Relaxed structures from a DFT study of a Ge vacancy near the interface of GeO2 on Ge(001)

They can include metastable forms and reference structures, such as a clean host or a free molecule. Learned potentials proposed many of the starting structures, and made any amorphous part.

A periodic cell (Ge247H12O126, charge -3, net moment 1 μB), relaxed in HSE06:
385
Lattice="11.3532 11.3532 0 -11.3532 11.3532 0 0.4811 -0.3806 28.5721" pbc="T T T"
O 8.146 13.365 -0.001
H -7.048 9.303 0.076
H 4.342 9.299 0.091
O -6.343 16.178 0.152
O 4.994 16.195 0.153
O -5.554 11.898 0.569
O 5.804 11.894 0.574
O -2.775 8.226 0.814
O -2.777 19.579 0.823
O -8.194 14.173 0.86
O 3.16 14.169 0.852
H -0.201 5.419 1.032
H -0.202 16.778 1.04
Ge 2.031 7.415 1.321
Ge -1.595 9.468 1.342
Ge -4.16 12.707 1.339
Ge 7.205 12.688 1.343
Ge 2.015 18.769 1.324
Ge -1.59 20.808 1.36
Ge -7.504 9.163 1.514
Ge 3.869 9.159 1.524
Ge -9.38 12.996 1.476
Ge 1.97 12.997 1.474
Ge 4.268 15.373 1.545
Ge -1.168 4.356 1.558
Ge -7.075 15.37 1.55
Ge -1.17 15.715 1.565
Ge -3.9 7.111 1.679
Ge -3.895 18.458 1.694
Ge 0.192 8.382 2.684
Ge -8.306 11.166 2.746
Ge -2.754 11.186 2.676
Ge 3.05 11.165 2.74
Ge 8.591 11.159 2.701
Ge 0.18 19.717 2.709
Ge 0.173 2.736 2.782
Ge 2.94 5.621 2.79
Ge 0.166 14.085 2.782
Ge 5.907 14.12 2.849
Ge 2.921 16.97 2.787
Ge 5.733 8.337 2.901
Ge -5.623 8.355 2.876
Ge -5.448 14.122 2.87
Ge -2.616 5.586 3.047
Ge -2.625 16.924 3.066
Ge -1.299 12.611 4.121
Ge 10.066 12.595 4.11
Ge 1.551 4.173 4.226
Ge 7.193 9.809 4.237
Ge -9.843 9.863 4.176
Ge -4.181 9.866 4.195
Ge 1.521 9.862 4.176
Ge -6.87 12.591 4.2
Ge 4.497 12.587 4.185
Ge 1.523 15.533 4.232
Ge -4.099 4.152 4.332
Ge 4.41 6.878 4.322
Ge -1.139 7.03 4.292
Ge 4.387 18.257 4.292
Ge -1.152 18.364 4.321
Ge -4.1 15.494 4.368
Ge 3.021 14.063 5.548
Ge -2.643 2.677 5.622
Ge 2.964 8.403 5.605
Ge -2.678 8.459 5.581
Ge 0.108 11.245 5.609
Ge -8.317 14.079 5.584
Ge 2.952 19.764 5.61
Ge 0.093 22.586 5.622
Ge 0.208 5.574 5.71
Ge 5.853 11.227 5.694
Ge -5.485 11.265 5.707
Ge -2.653 14.011 5.667
Ge 5.81 16.894 5.723
Ge -2.711 19.713 5.673
Ge -5.554 16.856 5.785
Ge 0.162 16.895 5.751
Ge -1.247 4.127 7.048
Ge -4.087 7.028 7.019
Ge -6.964 9.826 7.029
Ge -9.791 12.669 6.974
Ge 1.579 12.669 6.979
Ge 1.621 6.983 7.106
Ge 4.419 9.778 7.051
Ge -1.303 9.854 7.064
Ge 7.29 12.646 7.076
Ge -4.151 12.729 7.146
Ge -1.31 15.486 7.127
Ge 4.389 15.452 7.074
Ge 1.587 18.344 7.092
Ge -1.304 21.165 7.066
Ge -6.895 15.36 7.167
Ge -4.048 18.208 7.179
Ge -2.683 5.585 8.418
Ge 0.144 8.413 8.447
Ge 2.985 11.238 8.4
Ge -8.375 11.274 8.422
Ge 0.178 14.051 8.443
Ge 0.19 2.724 8.459
Ge 3.054 5.552 8.497
Ge 5.835 8.343 8.478
Ge -5.509 8.432 8.454
Ge 8.67 11.227 8.52
Ge -2.677 11.298 8.492
Ge 5.844 14.059 8.469
Ge 2.999 16.909 8.499
Ge 0.106 19.725 8.482
Ge -5.256 14.318 8.746
Ge -2.86 16.585 8.772
Ge -4.097 4.179 9.838
Ge -9.783 9.827 9.817
Ge 1.584 9.833 9.838
Ge 4.39 12.643 9.848
Ge -6.911 12.732 9.756
Ge -1.341 18.255 9.845
Ge -1.228 1.31 9.885
Ge 1.602 4.137 9.897
Ge -6.908 6.995 9.874
Ge -1.279 6.989 9.864
Ge 7.238 9.785 9.905
Ge -4.116 9.87 9.891
Ge -1.282 12.74 9.923
Ge 1.555 15.49 9.897
Ge 4.512 6.897 9.967
Ge -2.815 14.481 10.899
Ge -5.242 16.643 11.033
Ge -2.656 2.786 11.243
Ge 3.033 8.416 11.235
Ge 0.179 11.251 11.248
Ge 0.197 -0.134 11.283
Ge 3.062 2.721 11.302
Ge -5.511 5.559 11.293
Ge 0.149 5.569 11.271
Ge 8.653 8.344 11.323
Ge -2.696 8.419 11.287
Ge -8.334 8.459 11.252
Ge 5.777 11.222 11.275
Ge -5.587 11.314 11.251
Ge 3.011 14.072 11.298
Ge 0.137 16.942 11.297
Ge -4.123 12.91 12.41
Ge 4.487 4.241 12.643
Ge 7.139 6.897 12.645
Ge 1.588 7.021 12.624
Ge 7.198 12.738 12.562
Ge 1.604 18.371 12.623
Ge 1.638 1.27 12.691
Ge -1.252 4.169 12.727
Ge -4.121 6.99 12.707
Ge -1.228 9.841 12.666
Ge 10.122 9.793 12.668
Ge -6.962 9.879 12.729
Ge 1.613 12.613 12.703
Ge -1.317 15.502 12.654
Ge 4.422 15.505 12.726
Ge 4.369 9.829 12.756
Ge -2.741 11.426 13.782
Ge 8.63 11.318 13.877
Ge 2.979 5.604 14.049
Ge 0.191 14.075 14.022
Ge 0.225 2.694 14.063
Ge -2.688 5.609 14.136
Ge -5.574 8.406 14.114
Ge 0.222 8.398 14.098
Ge 5.786 8.358 14.114
Ge -5.506 14.11 14.07
Ge 5.852 14.069 14.129
Ge -2.693 16.978 14.096
Ge 2.972 16.971 14.078
Ge 0.236 19.739 14.111
Ge 2.988 11.247 14.253
Ge -8.36 11.255 14.256
Ge -4.046 9.943 15.228
Ge 7.295 9.868 15.29
Ge -1.3 12.645 15.324
Ge 10.065 12.621 15.351
Ge 1.616 4.148 15.466
Ge -4.099 4.168 15.542
Ge -1.198 6.991 15.525
Ge -4.097 15.537 15.513
Ge 1.602 15.487 15.456
Ge -1.2 18.323 15.515
Ge 4.263 7.037 15.589
Ge 4.507 12.629 15.636
Ge -6.824 12.656 15.596
Ge 4.282 18.404 15.595
Ge 1.546 9.788 15.693
Ge 1.551 21.142 15.696
Ge -2.206 8.994 16.499
Ge 9.161 8.956 16.533
Ge -0.471 10.806 16.668
Ge 10.887 10.782 16.699
Ge -2.403 2.899 16.768
Ge 5.638 5.465 16.843
Ge -2.414 14.27 16.754
Ge 3.332 3.06 16.881
Ge -0.023 5.29 16.857
Ge 6.024 11.145 16.884
Ge -5.333 11.163 16.857
Ge 3.319 14.415 16.887
Ge -0.021 16.64 16.852
Ge 5.636 16.822 16.851
Ge 2.941 8.403 17.249
O -1.268 4.12 17.314
O -1.252 15.46 17.317
Ge 2.942 19.763 17.252
O 4.486 4.271 17.497
O 4.478 15.629 17.492
H -4.444 11.992 17.784
H 6.901 11.99 17.808
O -2.949 8.836 18.119
H 0.573 5.678 18.193
O -4.942 6.392 18.165
O 6.403 6.4 18.161
O 8.431 8.807 18.157
H 0.594 17.018 18.183
Ge -6.646 9.731 18.341
O -0.503 11.518 18.313
O 10.84 11.497 18.342
O -2.881 13.525 18.307
O 8.475 13.518 18.32
O 2.557 2.467 18.367
Ge 4.697 9.724 18.357
O 2.542 13.833 18.375
O 2.091 7.456 18.572
O 2.111 18.794 18.571
O -0.68 7.527 19.324
O -7.373 11.068 19.252
O 3.968 11.064 19.262
O -0.663 18.84 19.354
Ge -2.165 8.429 19.612
O -5.841 8.725 19.575
O 5.515 8.723 19.586
O -4.606 15.241 19.559
O 6.746 15.238 19.561
Ge -2.146 19.744 19.649
Ge -4.984 7.216 19.7
Ge 6.369 7.21 19.703
O 1.104 9.741 19.716
O 1.115 21.069 19.698
Ge 0.955 8.008 19.784
Ge -3.099 14.365 19.802
Ge 8.253 14.363 19.813
Ge 0.974 19.337 19.79
Ge -0.272 10.806 19.871
Ge 11.093 10.775 19.892
Ge 2.628 2.951 20.032
Ge 2.621 14.314 20.04
O -1.72 3.988 20.2
O -1.72 15.345 20.195
O 3.854 4.159 20.29
O 3.858 15.514 20.288
O 1.126 3.718 20.448
O -3.391 7.492 20.402
O 7.961 7.467 20.423
O -1.656 9.884 20.445
O 9.724 9.842 20.485
O 1.132 15.096 20.468
Ge -5.839 15.763 20.696
Ge 5.516 15.767 20.697
O -5.694 6.137 20.898
O 5.652 6.133 20.899
Ge -7.36 11.571 20.9
Ge 3.983 11.577 20.907
O 0.188 0.684 20.97
O 0.158 12.074 20.952
O -8.445 12.918 21.048
O 2.893 12.921 21.05
O -3.316 13.262 21.138
O 8.031 13.261 21.148
Ge -0.378 3.862 21.3
Ge -0.385 15.23 21.301
O -5.744 12.046 21.352
O 5.598 12.059 21.355
O 1.224 7.562 21.452
O 1.248 18.911 21.463
O -7.825 10.232 21.904
O 3.523 10.239 21.915
O -0.423 5.375 22.116
Ge -4.772 13.274 22.099
Ge 6.573 13.281 22.107
O -0.436 16.748 22.11
O -5.463 14.879 22.159
O 5.891 14.891 22.164
Ge -0.063 1.065 22.647
O -0.646 2.7 22.564
O -5.666 8.399 22.59
O 5.689 8.405 22.593
Ge -0.08 12.433 22.637
O -0.648 14.074 22.572
Ge 0.433 6.716 22.767
Ge 0.436 18.072 22.773
Ge -6.914 9.496 23.185
Ge 4.439 9.499 23.19
O -1.223 11.305 23.254
O 10.152 11.291 23.272
O -0.905 7.523 23.604
O -0.899 18.885 23.612
O 1.345 1.002 23.674
O 3.411 2.898 23.654
O -3.648 6.409 23.702
O 1.326 12.353 23.668
O -4.372 12.894 23.737
O 6.97 12.905 23.745
O 3.411 14.23 23.652
O -3.644 17.766 23.698
Ge -5.234 7.163 23.775
Ge 6.122 7.166 23.773
O 1.724 6.272 23.858
O 1.722 17.621 23.867
O 4.676 6.144 23.966
O 4.673 17.495 23.97
H 3.924 3.603 24.058
O -8.1 8.624 24.121
O 3.255 8.625 24.123
O -6.289 10.812 24.144
H 3.916 14.944 24.052
O 5.061 10.815 24.152
Ge 2.114 2.256 24.614
Ge -2.115 6.705 24.6
Ge 3.192 6.937 24.554
O -3.403 10.385 24.596
O 7.947 10.395 24.593
Ge -4.77 11.467 24.644
Ge 2.108 13.596 24.61
Ge -2.112 18.059 24.599
Ge 3.19 18.291 24.56
Ge 6.579 11.474 24.65
O 0.962 3.524 24.909
Ge -1.798 11.067 24.89
Ge 9.55 11.074 24.901
O 0.974 14.877 24.916
O -1.321 5.237 25.122
O -1.314 16.589 25.108
O -5.307 8.21 25.18
O 6.05 8.207 25.182
O -0.892 9.776 25.606
O 10.43 9.783 25.648
H -1.811 12.339 25.713
H 9.534 12.356 25.709
Ge -0.131 4.303 26.004
O -2.624 7.615 26.013
O -8.547 12.892 26.042
O 2.801 12.873 26.035
Ge -0.13 15.656 26
O -2.625 18.955 26.019
O 3.076 6.68 26.276
O -4.916 12.012 26.293
O 6.434 12.017 26.301
O 3.076 18.039 26.282
Ge -4.256 7.99 26.539
Ge 7.098 7.987 26.543
O 1.679 10.23 26.471
O -9.69 10.255 26.462
O -0.99 3.011 26.818
O -0.99 14.368 26.817
O 0.501 7.745 26.918
Ge 0.184 9.45 26.913
O 0.506 19.111 26.915
Ge 0.183 20.814 26.929
Ge -8.69 11.521 27.093
Ge 2.665 11.508 27.095
O 0.844 5.116 27.207
O 0.837 16.476 27.206
O -4.937 6.582 27.289
O 6.406 6.594 27.308
Ge 1.748 6.62 27.448
O -7.149 10.765 27.422
O 4.208 10.761 27.432
O -4.454 9.44 27.485
O 6.911 9.445 27.479
Ge 1.743 17.977 27.45
Ge -5.414 10.923 27.553
Ge 5.942 10.921 27.557
O -3.263 4.306 27.699
O -3.242 15.695 27.695
Ge -2.001 14.576 28.249
Ge -2.002 3.209 28.251
O -0.518 9.897 28.447
Ge -4.408 5.397 28.47
O -9.545 12.001 28.528
O 1.808 11.993 28.529
Ge -4.406 16.756 28.479
O -0.494 21.246 28.478
O -2.751 13.01 28.561

A periodic cell (Ge247H12O126, charge -4), relaxed in HSE06:
385
Lattice="11.3532 11.3532 0 -11.3532 11.3532 0 0.4811 -0.3806 28.5721" pbc="T T T"
H -7.024 9.316 0.083
H 4.316 9.317 0.081
O -6.343 16.188 0.149
O 5.014 16.186 0.145
O -5.551 11.906 0.569
O 5.799 11.911 0.568
O -2.774 8.238 0.816
O 3.163 14.183 0.85
O -2.778 19.594 0.816
O -8.193 14.183 0.852
H -0.205 5.434 1.032
H -0.205 16.789 1.033
Ge 2.025 7.428 1.325
Ge -4.159 12.718 1.344
Ge 7.2 12.717 1.329
Ge 2.024 18.788 1.322
Ge -1.589 20.826 1.349
Ge -1.593 9.478 1.353
Ge -7.493 9.18 1.518
Ge 3.86 9.174 1.519
Ge -9.375 13.006 1.478
Ge 1.969 13.014 1.475
Ge -7.075 15.38 1.548
Ge 4.272 15.387 1.543
Ge -1.167 4.366 1.559
Ge -1.171 15.728 1.57
Ge -3.899 7.126 1.688
Ge -3.894 18.474 1.694
Ge 0.189 8.391 2.694
Ge -2.752 11.199 2.683
Ge 3.042 11.177 2.742
Ge 8.596 11.195 2.672
Ge 0.184 19.734 2.698
Ge 0.179 2.75 2.784
Ge 2.941 5.634 2.787
Ge -8.296 11.181 2.752
Ge 0.168 14.1 2.785
Ge 2.926 16.985 2.783
Ge -5.619 8.372 2.889
Ge 5.73 8.358 2.89
Ge -5.446 14.138 2.871
Ge 5.9 14.13 2.853
Ge -2.617 5.594 3.051
Ge -2.625 16.941 3.069
Ge -1.301 12.629 4.127
Ge 10.072 12.608 4.107
Ge 1.56 4.184 4.228
Ge -9.839 9.875 4.173
Ge -4.176 9.882 4.209
Ge 1.516 9.875 4.184
Ge 7.192 9.857 4.198
Ge -6.862 12.606 4.206
Ge 4.484 12.602 4.193
Ge 1.522 15.555 4.232
Ge -4.101 4.159 4.335
Ge 4.409 6.894 4.313
Ge -1.14 7.035 4.301
Ge 4.388 18.268 4.295
Ge -1.146 18.389 4.312
Ge -4.102 15.512 4.372
Ge -2.641 2.683 5.623
Ge -8.399 8.422 5.613
Ge 2.964 8.415 5.605
Ge -2.677 8.467 5.592
Ge 0.101 11.258 5.615
Ge -8.298 14.101 5.591
Ge 3.002 14.075 5.555
Ge -2.71 19.778 5.614
Ge 0.105 22.604 5.624
Ge 0.212 5.581 5.715
Ge 5.848 11.239 5.688
Ge -5.477 11.287 5.723
Ge -2.643 14.038 5.672
Ge 0.155 16.907 5.749
Ge 5.807 16.899 5.728
Ge -5.541 16.9 5.78
Ge -4.089 7.031 7.025
Ge -6.958 9.836 7.032
Ge -9.771 12.681 6.976
Ge 1.548 12.695 6.998
Ge -1.242 4.129 7.051
Ge 1.628 6.99 7.109
Ge 4.412 9.795 7.053
Ge -1.304 9.864 7.075
Ge 7.288 12.651 7.075
Ge -1.349 15.55 7.143
Ge 4.38 15.458 7.078
Ge -4 18.282 7.11
Ge 1.581 18.357 7.089
Ge -1.295 21.177 7.053
Ge -4.133 12.752 7.159
Ge -6.864 15.383 7.169
Ge -2.681 5.585 8.421
Ge 5.846 8.349 8.446
Ge 0.148 8.416 8.449
Ge -8.359 11.285 8.435
Ge 2.968 11.252 8.397
Ge 0.2 2.727 8.462
Ge 3.068 5.558 8.495
Ge -5.512 8.433 8.46
Ge 8.671 11.228 8.515
Ge -2.672 11.308 8.51
Ge 0.122 14.073 8.455
Ge 5.838 14.061 8.469
Ge 2.983 16.91 8.502
Ge 0.094 19.724 8.487
Ge -3.013 16.614 8.727
Ge -5.217 14.359 8.768
Ge -4.098 4.177 9.838
Ge -9.781 9.827 9.808
Ge 1.589 9.83 9.845
Ge 4.382 12.644 9.849
Ge -6.878 12.74 9.762
Ge -1.387 18.227 9.788
Ge -1.224 1.308 9.882
Ge 1.618 4.135 9.897
Ge -6.917 6.992 9.875
Ge -1.275 6.986 9.866
Ge 7.235 9.782 9.897
Ge -4.118 9.87 9.897
Ge 1.532 15.489 9.897
Ge 4.552 6.885 9.956
Ge -1.319 12.763 9.973
Ge -2.941 14.465 10.928
Ge -5.205 16.595 11.014
Ge -2.655 2.781 11.241
Ge 3.053 8.4 11.218
Ge 0.17 11.248 11.242
Ge 0.199 -0.141 11.28
Ge 0.158 5.563 11.269
Ge 8.656 8.33 11.302
Ge -8.352 8.444 11.255
Ge -2.695 8.414 11.289
Ge 5.774 11.219 11.269
Ge -5.586 11.301 11.274
Ge -8.278 14.065 11.305
Ge 2.995 14.07 11.296
Ge 0.08 16.921 11.28
Ge 5.837 16.907 11.292
Ge -4.095 12.848 12.461
Ge 4.513 4.219 12.645
Ge 7.154 6.873 12.628
Ge 1.608 7.009 12.618
Ge 7.197 12.732 12.558
Ge -1.35 15.444 12.644
Ge 1.57 18.345 12.604
Ge 1.643 1.26 12.687
Ge -1.247 4.162 12.723
Ge -4.122 6.981 12.707
Ge -1.22 9.826 12.673
Ge 10.118 9.78 12.656
Ge -6.969 9.857 12.73
Ge 1.606 12.601 12.706
Ge 4.413 15.497 12.723
Ge 4.371 9.816 12.751
Ge -2.744 11.37 13.823
Ge 8.628 11.305 13.868
Ge 2.994 5.582 14.041
Ge 0.184 14.063 14.027
Ge 0.227 2.68 14.059
Ge -2.685 5.6 14.133
Ge 5.791 8.334 14.097
Ge -5.582 8.386 14.121
Ge 0.233 8.38 14.093
Ge -5.502 14.071 14.081
Ge 5.848 14.063 14.126
Ge -2.688 16.952 14.09
Ge 2.952 16.958 14.07
Ge 0.226 19.724 14.105
Ge 2.988 11.234 14.249
Ge -8.36 11.239 14.258
Ge 7.295 9.847 15.277
Ge -4.045 9.895 15.259
Ge -1.297 12.62 15.334
Ge 10.064 12.606 15.345
Ge 1.623 4.132 15.458
Ge -4.099 4.161 15.54
Ge -1.186 6.972 15.522
Ge -4.098 15.517 15.512
Ge 1.602 15.467 15.459
Ge -1.206 18.305 15.512
Ge 4.269 7.02 15.583
Ge -6.827 12.636 15.609
Ge 4.506 12.617 15.633
Ge 4.268 18.383 15.592
Ge 1.547 9.772 15.695
Ge 1.547 21.125 15.69
Ge 9.159 8.94 16.53
Ge -2.198 8.961 16.518
Ge -0.471 10.784 16.68
Ge 10.884 10.766 16.694
Ge -2.401 2.888 16.763
Ge -0.016 5.27 16.849
Ge 5.639 5.447 16.841
Ge -2.41 14.255 16.754
Ge 3.331 3.044 16.883
Ge -5.333 11.141 16.865
Ge 6.027 11.13 16.872
Ge 3.323 14.405 16.889
Ge -0.02 16.626 16.851
Ge 5.633 16.81 16.852
Ge 2.945 8.383 17.243
O -1.261 4.101 17.315
O -1.248 15.444 17.323
Ge 2.938 19.749 17.252
O 4.483 4.257 17.501
O 4.491 15.608 17.503
H -4.446 11.968 17.797
H 6.909 11.967 17.799
O -2.931 8.799 18.143
H 0.58 5.663 18.184
O -4.946 6.383 18.169
O 6.399 6.389 18.162
O 8.426 8.799 18.156
H 0.588 17.013 18.183
Ge -6.649 9.716 18.346
Ge 4.697 9.713 18.347
O -0.507 11.493 18.329
O 10.843 11.484 18.339
O -2.879 13.514 18.312
O 8.476 13.511 18.319
O 2.542 2.465 18.371
O 2.544 13.823 18.38
O 2.104 7.434 18.576
O 2.104 18.791 18.58
O -7.384 11.051 19.256
O 3.97 11.056 19.256
O -0.667 7.491 19.356
O -0.668 18.838 19.366
Ge -2.151 8.397 19.637
O -5.84 8.714 19.584
O 5.516 8.72 19.584
O -4.608 15.235 19.559
O 6.744 15.229 19.561
Ge -2.153 19.742 19.649
Ge -4.981 7.207 19.704
Ge 6.367 7.205 19.698
O 1.113 9.718 19.714
O 1.11 21.066 19.73
Ge 0.971 7.985 19.79
Ge -3.101 14.359 19.802
Ge 8.254 14.359 19.808
Ge 0.97 19.333 19.798
Ge -0.263 10.779 19.882
Ge 11.084 10.772 19.894
Ge 2.621 2.949 20.032
Ge 2.623 14.307 20.042
O -1.725 3.993 20.202
O -1.725 15.343 20.203
O 3.849 4.153 20.293
O 3.853 15.513 20.294
O -3.39 7.471 20.42
O 7.956 7.463 20.424
O 1.126 3.724 20.459
O 9.712 9.843 20.485
O -1.639 9.853 20.47
O 1.131 15.08 20.476
Ge -5.843 15.761 20.692
Ge 5.514 15.759 20.698
O -5.692 6.128 20.904
O 5.648 6.13 20.897
Ge -7.369 11.567 20.899
Ge 3.989 11.567 20.9
O 0.167 0.693 20.967
O 0.18 12.046 20.96
O -8.457 12.912 21.047
O 2.909 12.918 21.054
O -3.322 13.257 21.138
O 8.037 13.257 21.144
Ge -0.383 3.87 21.3
Ge -0.387 15.218 21.305
O -5.754 12.047 21.351
O 5.607 12.043 21.35
O 1.247 7.553 21.463
O 1.251 18.89 21.466
O -7.832 10.233 21.913
O 3.524 10.233 21.911
O -0.428 5.385 22.115
Ge -4.779 13.275 22.096
Ge 6.578 13.27 22.1
O -0.433 16.727 22.131
O -5.468 14.88 22.157
O 5.889 14.876 22.161
Ge -0.078 1.073 22.645
O -0.65 2.712 22.568
O -5.667 8.401 22.588
O 5.688 8.401 22.593
Ge -0.067 12.42 22.64
O -0.658 14.052 22.566
Ge 0.437 6.717 22.772
Ge 0.436 18.061 22.778
Ge -6.915 9.496 23.188
Ge 4.438 9.495 23.188
O -1.202 11.287 23.264
O 10.127 11.307 23.267
O 3.406 2.883 23.645
O -0.902 7.532 23.603
O 3.402 14.261 23.647
O -0.901 18.88 23.607
O 1.326 1.002 23.677
O -3.645 6.412 23.696
O 1.341 12.359 23.667
O -4.381 12.9 23.735
O 6.976 12.894 23.738
O -3.646 17.765 23.704
Ge -5.233 7.164 23.77
Ge 6.12 7.165 23.776
O 1.722 6.269 23.87
O 1.722 17.618 23.877
H 3.92 3.591 24.043
O 4.675 6.142 23.968
O 4.676 17.495 23.968
O -8.1 8.621 24.121
O 3.253 8.622 24.122
O -6.292 10.812 24.148
O 5.061 10.812 24.147
H 3.92 14.96 24.055
Ge 2.108 2.252 24.611
Ge -2.113 6.71 24.596
Ge 3.192 6.936 24.56
O -3.407 10.393 24.586
O 7.946 10.388 24.602
Ge -4.774 11.473 24.644
Ge 6.579 11.469 24.648
Ge 2.109 13.613 24.608
Ge -2.113 18.064 24.603
Ge 3.193 18.289 24.562
O 0.973 3.533 24.909
Ge -1.803 11.073 24.893
Ge 9.549 11.071 24.902
O 0.954 14.876 24.906
O -1.314 5.241 25.106
O -1.319 16.597 25.122
O -5.305 8.211 25.175
O 6.045 8.211 25.182
O -0.92 9.782 25.634
O 10.455 9.78 25.616
H 9.533 12.343 25.725
H -1.821 12.354 25.702
Ge -0.126 4.313 25.998
O -2.627 7.61 26.012
O -8.551 12.892 26.039
O 2.809 12.9 26.034
Ge -0.131 15.661 26.006
O -2.626 18.974 26.014
O 3.083 6.682 26.281
O -4.915 12.022 26.292
O 6.43 12.022 26.294
O 3.086 18.04 26.284
Ge -4.257 7.997 26.537
Ge 7.095 7.996 26.543
O -9.68 10.252 26.463
O 1.661 10.273 26.451
O -0.988 3.024 26.812
O -0.99 14.374 26.823
O 0.518 7.766 26.898
Ge 0.187 9.467 26.919
O 0.512 19.109 26.905
Ge 0.189 20.812 26.916
Ge -8.687 11.523 27.096
Ge 2.662 11.532 27.091
O 0.839 5.134 27.203
O 0.852 16.477 27.202
O -4.948 6.602 27.301
O 6.411 6.597 27.302
O -7.143 10.771 27.416
O 4.201 10.772 27.417
Ge 1.75 6.633 27.452
O -4.442 9.456 27.471
O 6.904 9.455 27.477
Ge 1.752 17.981 27.453
Ge -5.409 10.933 27.554
Ge 5.936 10.931 27.555
O -3.237 4.359 27.686
O -3.241 15.701 27.696
Ge -2.001 3.236 28.243
Ge -2.001 14.584 28.258
Ge -4.404 5.416 28.475
O -0.495 9.903 28.463
O -9.54 12.002 28.532
O 1.809 12.013 28.526
O 8.595 13.024 28.543
Ge -4.403 16.765 28.482
O -0.507 21.254 28.453
O -2.75 13.017 28.563
